First-principles data

Crystal	System	Method	Remark	Change in adsorption energy from the clean surface (positive if weaker) [eV]
adsorbed RuCl₄ on Ru(0001) with preadsorbed H at 11.8 atoms/nm²	1.02 nm² of surface per periodic cell	rev-vdW-DF2	this method missed its lab check on clean surfaces; it may split as it lands	2.16